Task: estimate the r2SCAN result for Bi2Ti2O7 [Fd-3m].
Answer: average Bader volume of Bi 16.6 Å³, average Bader volume of Ti 7.0 Å³ and average Bader volume of O 12.9 Å³

Q: What does r2SCAN give for CaAu2GaAl [No. 129]?
A: The average Bader volume of Ca is 14.4 Å³, the average Bader volume of Au is 30.5 Å³, the average Bader volume of Ga is 17.0 Å³ and the average Bader volume of Al is 8.7 Å³.

Task: estimate the r2SCAN result for CdAl2B28 [No. 1].
Answer: average Bader volume of Cd 14.1 Å³, average Bader volume of Al 4.2 Å³ and average Bader volume of B 8.0 Å³

Task: estimate the r²SCAN+rVV10 result for Tl2PbZrS4 [No. 15].
Answer: average Bader volume of Tl 28.8 Å³, average Bader volume of Pb 23.8 Å³, average Bader volume of Zr 12.8 Å³ and average Bader volume of S 27.2 Å³

Task: estimate the r2SCAN result for LuBiO3 [No. 62].
Answer: average Bader volume of Lu 11.8 Å³, average Bader volume of Bi 18.2 Å³ and average Bader volume of O 14.0 Å³

Task: estimate the r²SCAN+U+rVV10 result for FeF4 [No. 14].
Answer: average Bader volume of Fe 6.4 Å³ and average Bader volume of F 13.2 Å³

Task: estimate the r2SCAN result for CdThF6 [No. 225].
Answer: average Bader volume of Cd 14.6 Å³, average Bader volume of Th 18.8 Å³ and average Bader volume of F 18.0 Å³

Task: estimate the r2SCAN result for Y6Ag5 [No. 71].
Answer: average Bader volume of Y 19.0 Å³ and average Bader volume of Ag 33.1 Å³